TaW2Ti4Cu2 (space group C2/m, no. 12) by EAM (force field) (remark: doubtful: it relaxed to a cell whose proportions differ from the given one's by over 8%) => incompressibility 144 GPa
C7H5P (space group Pc), on the lattice of C7H5As by rVV10 => incompressibility 7 GPa
Sr2Ir (space group I4/mcm, no. 140) by PET-OMAD-S (machine-learned potential) => incompressibility 44 GPa
MoCoGe (space group Pnma, no. 62) by MACE-MPA-0 (machine-learned potential) => incompressibility 214 GPa
Ra2Sr2SiGe (space group P-4m2, no. 115), at the lattice parameters of Ba2Sr2SiGe by DFT-r2SCAN => incompressibility 28 GPa
CaBaTi2O6 (space group P4mm, no. 99), at the lattice parameters of CaPbTi2O6 by DFT-PBEsol => incompressibility 97 GPa
Ba2PBr (space group R-3m, no. 166) by PBEsol+D3(BJ) => incompressibility 39 GPa
CaAl2S4 (space group I4/m, no. 87) by PET-MAD-S 1.6 (machine-learned potential) => incompressibility 28 GPa
rock-salt SrO (space group Fm-3m) by DFT (LDA) => incompressibility 104 GPa; vs experiment: bulk modulus = 91.2 GPa (adiabatic)
HfMnPt2 (space group P4/mmm, no. 123) by DFT-PBEsol => incompressibility 220 GPa
Mo3Mg (space group Pm-3n, no. 223), at the lattice parameters of Mo3Zn by DFT-r2SCAN => incompressibility 247 GPa
Ga4As3Bi (space group P-43m) by DFT-r2SCAN => incompressibility 60 GPa